DFT results

CsLiMgO2 (C2/m) | r2SCAN meta-GGA | lowest q = 0 optical phonon frequency ν_opt (minus sign if imaginary): 37.12 cm^-1
Cs3SO4F (P-43m) | MS2 | formation energy per atom: -2.12 eV atom⁻¹
Sc2Ti2SiGe (Imma) | DFT-LDA (remark: doubtful: it includes the strain energy of another functional's geometry) | mixing energy relative to ScTiSi and ScTiGe in the P4/nmm structure: 0.051 meV per atom
Ge2SiC (#115), uniaxial strain ε = +0.75% along [110] | GFN1-xTB (tight binding) | volume: 18.0 Å^3/atom
PtCu2Ni3 (#12) | PBEsol+DMFT | highest long-lived on-site d-electron moment in the paramagnetic (PM) phase: 0.376 μB | largest instantaneous d-shell moment m_inst: 1.031 μB | quasiparticle mass enhancement: 2.220
AlSc4Mg3 (#123) | HISS | volume: 22.2 Å^3/atom
As2OSeS (#1) | HSE06 hybrid DFT | lowest q = 0 optical phonon frequency ν_opt (minus sign if imaginary): 38.75 cm^-1
Zn2HgCd3Te6 (#156) | r2SCAN meta-GGA | volume: 33.0 Å^3/atom